Simulation summary

With r2SCAN meta-GGA, we obtain for tungsten carbide (space group P-6m2) (WC-type structure, in tension along [2-1-13], other stresses relaxed) a frequency of the softest non-translational phonon mode in a small supercell under 10% tensile strain (negative values denote imaginary modes) of 3.79 THz and a frequency of the softest non-translational phonon mode in a small supercell under 12.5% tensile strain (negative values denote imaginary modes) of 2.56 THz.

With r2SCAN meta-GGA, we obtain for ZrB2 (space group P6/mmm) (AlB2-type structure, in tension along [2-1-10], other stresses relaxed) a frequency of the softest non-translational phonon mode in a small supercell under 7.5% tensile strain (negative values denote imaginary modes) of 5.49 THz and a frequency of the softest non-translational phonon mode in a small supercell under 10% tensile strain (negative values denote imaginary modes) of 5.10 THz.

With r2SCAN meta-GGA, we obtain for scandium trialuminide (space group Pm-3m) (L12 structure, under a constant hydrostatic tension of 2 GPa, in tension along [100], other stresses relaxed, stress and strain counted from the hydrostatic state) a frequency of the softest non-translational phonon mode in a small supercell under 10% tensile strain (negative values denote imaginary modes) of 2.43 THz.

With r2SCAN meta-GGA, we obtain for aluminum antimonide (space group F-43m) (in shear on (111) along [-1-12], other stresses relaxed) a lowest phonon frequency at 28% shear strain (small-supercell wavevectors, translational modes excluded, negative if imaginary) of 0.74 THz.

Calculations on scandium nitride (space group Fm-3m) (in tension along [110], other stresses relaxed) with r2SCAN meta-GGA (remark: past the first instability in r2SCAN) yield a frequency of the softest non-translational phonon mode in a small supercell under 7.5% tensile strain (negative values denote imaginary modes) of -1.69 THz, a frequency of the softest non-translational phonon mode in a small supercell under 10% tensile strain (negative values denote imaginary modes) of -4.23 THz, a frequency of the softest non-translational phonon mode in a small supercell under 15% tensile strain (negative values denote imaginary modes) of -6.22 THz and a frequency of the softest non-translational phonon mode in a small supercell under 22.5% tensile strain (negative values denote imaginary modes) of -9.30 THz.

With r2SCAN meta-GGA, we obtain for platinum dialuminide (space group Fm-3m) (fluorite-type structure, in biaxial tension in (100), equal strains in the plane, free along its normal) (remark: past the first instability in r2SCAN) a minimum phonon frequency over q-points commensurate with a small supercell at a biaxial strain of 12% (excluding acoustic modes at Γ, imaginary given as negative) of 1.43 THz, a minimum phonon frequency over q-points commensurate with a small supercell at a biaxial strain of 14% (excluding acoustic modes at Γ, imaginary given as negative) of 1.39 THz, a minimum phonon frequency over q-points commensurate with a small supercell at a biaxial strain of 16% (excluding acoustic modes at Γ, imaginary given as negative) of -2.23 THz, a minimum phonon frequency over q-points commensurate with a small supercell at a biaxial strain of 18% (excluding acoustic modes at Γ, imaginary given as negative) of -3.45 THz and a minimum phonon frequency over q-points commensurate with a small supercell at a biaxial strain of 20% (excluding acoustic modes at Γ, imaginary given as negative) of -4.34 THz.